Simulation summary

| Crystal | Space group | Case | Theory | Remark | Result |
|---|---|---|---|---|---|
| orthorhombic HfO<sub>2</sub> | Pca2<sub>1</sub> | interstitial Ru, in the lowest-energy configuration along its migration path | hybrid DFT (HSE06) | a rival form or path lies close; a doubtful electronic state; not checked against measurements | relaxation volume in charge state +2 with the Fermi level at the valence band maximum 21.0 Å³; defect relaxation volume in charge state +2 at E<sub>F</sub> = E<sub>CBM</sub> 23.8 Å³ |
| rutile GeO2 | P42/mnm | Cu on Ge's site, in its lowest form at each charge | hybrid DFT (HSE06) | not checked against measurements | relaxation volume in charge state -2 with the Fermi level at the valence band maximum 8.5 Å³; defect relaxation volume in charge state -2 at E<sub>F</sub> = E<sub>CBM</sub> -8.5 Å³ |